{"compound": "clean Si(100)-p(2×2) with buckled dimers", "system": "O atom (bonded to H and C) of intact adsorbed hexafluoroacetylacetone (enol), adsorbed at a surface density of 0.85 × 10¹⁴ per cm²", "method": "r2SCAN+rVV10", "length of the O–H bond [Å]": 0.97, "length of the O–C bond [Å]": 1.44, "Δz above the uppermost heavy atom of the adsorbate-free surface [Å]": 1.8}
{"compound": "gas-phase dissociative ionization e⁻ + InMe2(dmae) → InMe2 + dmae⁺ (rearranged) + 2 e⁻", "system": "dmae: 2-dimethylaminoethoxo", "method": "B2GP-PLYP-D3(BJ)//ωB97X-D3(BJ)", "remark": "not checked against measurements", "0 K thermochemical threshold energy [eV]": 8.94}
{"compound": "methyl-terminated amorphous SiO2 with residual OH (2.8 Si-CH3 and 1.4 OH per nm²), a model of SiOCH", "system": "reaction [C7H5O2]* + Ru(EtCp)2 → EtCp* + [C7H5O2]Ru(EtCp) (Ru(EtCp)2 = bis(ethylcyclopentadienyl)ruthenium) at a full inhibitor layer of benzoic acid (bound by PhCOOH + OH* → C7H5O2* + H2O; 0.7 per nm²), cell footprint 1.45 nm², gas pressure set to 10 Pa", "method": "transition-state theory on HSE06-D3(BJ)//r2SCAN+rVV10", "remark": "not checked against measurements; a higher saddle may lie on the way; from a constrained structure, not a true saddle; one patch of a glass that a learned potential made; the slab may have a lower form; with estimated vibrations", "log10 of the net turnover frequency in s⁻¹ at 150 °C, neglecting competing reactions": -41.9, "log10 of the net turnover frequency in s⁻¹ at 250 °C, neglecting competing reactions": -34.1, "log10 of the net turnover frequency in s⁻¹ at 350 °C, neglecting competing reactions": -28.8}
{"compound": "bare amorphous InGaZnO4", "system": "surface Zn atom (bonded to 3 O, and to O of the adsorbate; 1.6 Å below the adsorbate-free surface's top heavy atom) beside intact adsorbed acetic acid, coverage 0.86 per nm²", "method": "r2SCAN ΔSCF on r2SCAN+rVV10 geometries", "remark": "its lab check passed, but had no case like this; one small patch, and a learned potential made the glass; at best metastable, as a reacted form is lower", "XPS chemical shift of Zn 2p3/2 from the substrate component [eV]": 0.25, "initial-state contribution to the Zn 2p3/2 core-level shift relative to the substrate peak [eV]": 0.09, "screening component of the substrate-referenced zinc 2p3/2 binding-energy shift [eV]": 0.16}
{"compound": "IrAl", "space_group": "Pm-3m", "system": "slip by 1/2[11-1] on (112)", "method": "RPBE on r2SCAN geometries", "remark": "not checked against measurements; the energy rises all the way to the end", "unstable stacking-fault energy, relaxed only along the normal [mJ/m²]": 1446}
{"compound": "bare C54-phase TiSi2(001)", "system": "reaction [C2H6N]* + Ru(tmm)(CO)3 → [C2H6N]Ru(tmm)(CO)2* + CO (Ru(tmm)(CO)3 = tricarbonyl(trimethylenemethane)ruthenium) at a full inhibitor layer of bis(dimethylamino)dimethylsilane (bound by SiMe2(NMe2)2 → SiC4H12N* + C2H6N*; 1.3 per nm²), cell footprint 1.57 nm², gas pressure set to 10 Pa", "method": "transition-state theory on r2SCAN+rVV10", "remark": "not checked against measurements; a higher saddle may lie on the way; from a constrained structure, not a true saddle; the constraint may raise the top; the slab has a lower form; the true top may be higher; with estimated vibrations", "kB T² d ln k/dT for the reaction from the adsorbed state at 250 °C [eV]": 3.65, "log10 of the pre-exponential factor for the reaction from the adsorbed state in s⁻¹ at 250 °C": 13.1, "log10(k/s⁻¹) from the adsorbed state at 250 °C": -22.1, "log10 of the reactive uptake coefficient at 250 °C": -30.6}
{"compound": "dissociative ionization of gaseous C2H3Cl into CH2CCl + H⁺ + 2 e⁻ by electron impact", "system": "parent molecule: chloroethylene", "method": "PBE0-D3(BJ)//ωB97X-D3(BJ)", "0 K thermochemical threshold energy [eV]": 18.08}
{"compound": "non-crystalline In–Ga–Zn oxide with [In]:[Ga]:[Zn] = 2:1:2", "system": "Zn atom (bonded to 3 O and 1 H; to 4 O without the defect; 1.94 Å from the defect) at an O vacancy holding one H (charge +1; as H on metal; the missing O was bonded to 1 In, 1 Ga and 1 Zn; nearest metals Ga at 1.8 Å, Zn at 1.9 Å, In at 2.2 Å, In at 3.5 Å and Ga at 3.5 Å)", "method": "LAK on r2SCAN geometries", "remark": "such values missed their lab check; a learned potential made the glass", "⁶⁷Zn quadrupole coupling C_Q (eQV_zz/h) [MHz]": 33.3}
{"compound": "Ni5La2B4", "space_group": "C2/m", "system": "r²SCAN geometry, b < c < a setting", "method": "r2SCAN + spin-orbit coupling + Boltzmann transport with a constant mean free path", "remark": "not checked against measurements", "relative resistivity change in a transverse magnetic field (orbital effect, averaged over three axes, B times mean free path of 100 T nm) [%]": 1.1, "relative resistivity change in a transverse magnetic field (orbital effect, averaged over three axes, B times mean free path of 1000 T nm) [%]": 36, "ordinary (orbital) longitudinal magnetoresistance averaged over three axes at a field–mean-free-path product of 100 T nm [%]": 0.54, "ordinary (orbital) longitudinal magnetoresistance averaged over three axes at a field–mean-free-path product of 1000 T nm [%]": 19}
{"compound": "gaseous (COF)2", "system": "name: oxalyl fluoride", "method": "r2SCAN-D4//ωB97X-D3(BJ)", "remark": "this method's mean absolute error is over its lab check's limit", "IE_v [eV]": 11.86, "adiabatic electron affinity EA_ad [eV]": 1.70}
{"compound": "unpassivated a-Al2O3 slab without adsorbates", "system": "MoCl5 adsorbed, cell footprint 1.11 nm², gas pressure set to 10 Pa", "method": "transition-state theory on r2SCAN+rVV10", "remark": "one patch of a glass that a learned potential made; the adsorbed molecule has a nearly broken bond", "base-10 logarithm of the equilibrium fractional coverage of the intact adsorbate at 250 °C, without reactions": 0.0}
{"compound": "H2O2 adsorbed on amorphous Si3N4 with 4.3 NH2 and 4.3 NH per nm²", "system": "intact molecule, surface coverage 0.86 nm^-2", "method": "ωB97M-V//r2SCAN+rVV10", "remark": "not checked against measurements; one small patch, and a learned potential made the glass; the surface is metastable, as it has a lower form", "E_slab+ads − E_slab − E_ads,free [eV]": -0.94}
{"compound": "Si-O bond breaking by acid hydrolysis (H3O⁺, aqueous) in the SiF3-OSi(OH)3 cluster model of SiO2", "system": "3 added explicit waters, c(etchant) = 1 mol/L, along the associative path", "method": "r2SCAN-D4/SMD//B3LYP-D4", "remark": "this method missed its lab check; probably too high, as the hydronium must stay beside the bond", "largest free energy barrier at 25 °C measured from the reactants or any preceding minimum [kJ/mol]": 63.3, "lg(k/s⁻¹) per bond from Eyring theory at 25 °C and c(etchant) = 1 mol/L": 1.7}
{"compound": "gaseous TaCl5(SMe2)⁻", "system": "doublet, anion of: pentachloro(dimethyl sulfide)tantalum", "method": "ωB97X-D3(BJ)", "maximum Hirshfeld spin population on a single Cl atom": 0.07, "Hirshfeld spin population on the dimethyl sulfide ligand": 0.05}
{"compound": "CH3NCH adsorbate on Ni-terminated δ-Ni2Si(100) (lattice axes b < a < c)", "method": "rev-vdW-DF2", "net atoms-in-molecules (AIM) charge of the adsorbate [e]": -0.30, "adsorption-induced work function change at a coverage of one adsorbate per 1.05 nm² [eV]": -0.56, "highest-frequency harmonic mode of the adsorbate [cm-1]": 3000}
{"compound": "Cu4Lu3Si4", "space_group": "Immm", "system": "crystal structure from r²SCAN, cell edges a, b, c in order of increasing length", "method": "r2SCAN + Boltzmann transport with a constant relaxation time", "remark": "this method missed its lab check on Hall coefficients for a constant mean free path; a component's sign depends on the scattering that is assumed; so anisotropic that a polycrystal's value can lie far from the mean", "normal Hall coefficient at 295 K (low field along a, negative for n-type conduction) [×10⁻¹⁰ m³/C]": 5.00, "ordinary low-field Hall coefficient RH for B ∥ b at 295 K (negative for electrons) [×10⁻¹⁰ m³/C]": -1.29, "ordinary part of the weak-field Hall coefficient at 295 K for H//c (RH < 0 if electron-like) [×10⁻¹⁰ m³/C]": 9.80, "ordinary Hall effect (OHE) coefficient averaged over orientations at 295 K (weak field, negative for electrons) [×10⁻¹⁰ m³/C]": 4.50}
{"compound": "polar orthorhombic (Pca21) ZrO2 with Ce on 6.25% of the cation sites, with the dopants filling adjacent cation planes in turn, normal to the polar phase's c axis", "system": "stress-free, Zr30Ce2O64 cell, lowest unconstrained path found for polarization reversal in 32 formula units", "method": "r2SCAN+rVV10", "transition-state cell volume normalized per cation site [Å3]": 34.39, "computed energy band gap (at the transition state) [eV]": 2.49}
{"compound": "surface-hydroxylated m-HfO2(-111) (2.3 OH_t and 2.3 OH_br per nm²)", "system": "C atom (bonded to 3 H, N and Hf) of intact adsorbed Hf(NEtMe)4, adsorbed at a surface density of 0.76 × 10¹⁴ per cm²", "method": "PBEsol ΔSCF on r2SCAN+rVV10 geometries", "remark": "its lab check passed, but had no case like this", "C 1s XPS peak position on a binding-energy scale zeroed at the adsorbate-free surface's vacuum level and calibrated with one measured line [eV]": 289.94}
{"compound": "aqueous half-reaction [MoOF2(OH)2]⁻ + H2O + H⁺ + e⁻ ⇌ [MoF2(OH)3(H2O)]⁻", "method": "ωB97M-V/C-PCM//B3LYP-D4 with no outer waters", "remark": "the same calculation in ωB97M-V/SMD missed its lab check", "standard electrode potential vs SHE [V]": -0.46}
{"compound": "gas-phase reaction SiH3Et → SiH4 + C2H4", "method": "CCSD(T)//PBE0-D3(BJ)", "remark": "not checked against measurements", "ΔH_298K for the reaction [kJ/mol]": 117.6}
{"compound": "Si–O bond-breaking reaction of the SiO2 model cluster Si(OH)2F-OSiH3 with HF and H3PO4 in water", "system": "microsolvated by 3 additional H2O, c(preassociated etchant) = 1 mol/L, associative path", "method": "LC-ωPBE-D3(BJ)/SMD//B3LYP-D4", "remark": "this method missed its lab check; the change with temperature is unreliable", "lg(k/s⁻¹) per bond from Eyring theory at 80 °C and c(preassociated etchant) = 1 mol/L": 4.0, "lg(k/s⁻¹) per bond from Eyring theory at 160 °C and c(preassociated etchant) = 1 mol/L": 3.6}
{"compound": "the Σ51 (772)[1-10] symmetric tilt grain boundary in bcc W", "method": "GGA-PBEsol", "remark": "the same calculation in r2SCAN missed its lab check", "GB energy [J m-2]": 2.583}
{"compound": "uncovered (0001) face of rhenium", "method": "RPBE on r2SCAN+rVV10 geometries", "work function φ [eV]": 4.82}
{"compound": "Mo(321) with adsorbed MoOF", "method": "RPBE//rev-vdW-DF2", "remark": "the same calculation in rev-vdW-DF2 missed its lab check on binding energies", "harmonic ΔG_ads at 200 °C, 10 Pa [eV]": -3.62, "harmonic ΔG_ads at 300 °C, 10 Pa [eV]": -3.33, "harmonic ΔG_ads at 400 °C, 10 Pa [eV]": -3.03}
{"compound": "reaction HfOBr(g) → HfO(g) + Br(g)", "method": "PBE0-D3(BJ)//ωB97X-D3(BJ)", "remark": "not checked against measurements", "bond dissociation energy D_0 [eV]": 3.77}
{"compound": "free-standing (111) slab of monoclinic (P21/c) ZrO2 with 5 cation layers", "system": "49 Å² surface cell, each side modified by 1 × (−3 O, +2 N)", "method": "r2SCAN+rVV10", "remark": "not checked against measurements", "diagonal component of the surface stress tensor along the 7.33 Å cell edge (tension positive) [N/m]": 5.52, "surface stress τ transverse to the 7.33 Å unit-cell edge (τ > 0 tensile) [N/m]": 1.35, "unsigned shear surface stress along the cell's 7.33 Å side [N/m]": 0.26}
{"compound": "isolated neutral He–Re diatomic system", "system": "ΔE = E_pair − ΣE_atom, lowest electronic state identified", "method": "scalar-relativistic ωB97M-V", "remark": "not checked against measurements; lacks spin-orbit coupling, which matters here", "two-body interaction energy at 1.2 Å separation [eV]": 8.633, "two-body interaction energy at 1.3 Å separation [eV]": 5.868, "two-body interaction energy at 1.4 Å separation [eV]": 4.255, "two-body interaction energy at 1.5 Å separation [eV]": 3.350, "two-body interaction energy at 1.6 Å separation [eV]": 2.564, "two-body interaction energy at 1.8 Å separation [eV]": 1.526}
{"compound": "Ru/o-Hf0.5Zr0.5O2/Ru stack in short circuit ((111)-oriented Pca2_1 film, (0001)-oriented metal)", "system": "6 cation planes thick, ordered alloy, hcp Ru strained to fit the film, abrupt single-domain model, polarization counted from cubic fluorite, with 1 O added for each outermost cation at its top interface", "method": "TASK on r2SCAN+rVV10 geometries", "remark": "not checked against measurements", "Δ[(φn,top + φn,bottom)/2] between polarization states (up − down) [eV]": -0.10}
{"compound": "non-crystalline In–Ga–Zn oxide with [In]:[Ga]:[Zn] = 1:3:2", "system": "Ga atom (neighbours O at 1.79, 1.84, 1.86 and 1.87 Å; nearest metal Ga at 2.90 Å), pristine structure from quench run 2", "method": "r2SCAN ΔSCF", "remark": "not checked against measurements; a learned potential made the glass", "XPS chemical shift ΔEb of the Ga 2p level relative to its mean in the defect-free film [eV]": 0.33}
{"compound": "4H-SiC (P63mc) with Sb on 2.78% of the Si sites (1.3×10²¹ cm⁻³)", "system": "periodic array of neutral dopants, site beside 4 C (quasi-cubic), at the undoped r2SCAN lattice, site symmetry 3m, no spin-orbit coupling", "method": "TASK on r2SCAN geometries", "remark": "not checked against measurements; another form is close in energy, and other methods may prefer it", "no. of mobile electrons per dopant atom": 1}
{"compound": "Si30C10O55H30 model of organosilicate glass (SiCOH) with a methyl-to-silicon ratio of 1:3", "system": "reaction Si-CH3 + HF → Si-F + CH4 of one molecule with one Si-CH3 bond, at one 1.83 Å bond picked for a low product, with the attacked Si bonded to 3 O and 1 C, and the leaving C to 3 H and 1 Si at angles of 110°, 111° and 112° to the bond, in the product", "method": "r2SCAN+rVV10", "remark": "the glass is a bond-switching model", "Si(attacked)–F(molecule) distance [Å]": 1.58}
{"compound": "As-doped 3C-SiC (F-43m) with 6.25% of the Si sites substituted (3.0×10²¹ cm⁻³)", "system": "periodic neutral impurities, r2SCAN lattice of the undoped host, spin-orbit coupling neglected", "method": "HSE06 on r2SCAN geometries", "remark": "not checked against measurements", "valence-band shift ΔEv relative to the undoped crystal, aligned at the host cores [eV]": -0.103, "Bloch spectral weight of the VB edge [%]": 99, "As character at the top of the valence band [%]": 1.4, "conduction-band shift ΔEc relative to the undoped crystal, aligned at the host cores [eV]": -0.177, "spectral weight retained by the conduction band edge [%]": 99, "As-projected weight of the conduction-band edge [%]": 6.4}